Calculated properties

compound, symmetry, system, theory, remark, result, lab value
Be2Cd2Se3Te, No. 5, -, r2SCAN, -, density ρ 5.331 g/cm³; mean nearest-neighbour (NN) spacing 2.380 Å; lattice parameter a 12.41 Å; b-axis length 5.832 Å; unit cell dimension c 5.868 Å; β (conventional cell) 117.0 deg, -
MgTiFe4, No. 216, -, SevenNet-0 (machine-learned potential), without LO-TO splitting, maximum zone-center phonon frequency (no LO-TO splitting) 371 1/cm, -
Zr4NbN4, I4/m, -, PET-OMAD-S (machine-learned potential), -, shear modulus (VRH average) 102.1 GPa; Young's modulus E in the Hill approximation 263.6 GPa; elastic tensor component C11 378.3 GPa; elastic tensor component C12 158.0 GPa; elastic tensor component C13 99.05 GPa; elastic tensor component C33 424.6 GPa, -
fluorite-type silica, -, -, LDA, -, formation enthalpy -2.00 eV atom⁻¹, "SiO2 (α-quartz, P3121): formation enthalpy = -217.75 kcal/mol (298 K, fluorine bomb calorimetry)"
TaNb3Co4P4, No. 6, sheared by +4.5% between the [100] and [001] axes, MACE-MPA-0 (machine-learned potential), -, strain energy Es 10.61 meV atom⁻¹; shear component of the stress tensor 5.822 GPa, -
PdPt4, No. 12, -, vdW-DF-cx, -, volume 15.0 Å3/atom, -
Mn5In2Al, I4/mmm, -, PBEsol, -, bulk modulus B 142 GPa, -
Zr6SiSb2, No. 189, -, HSE06, -, calculated band-gap energy 0.00 eV, -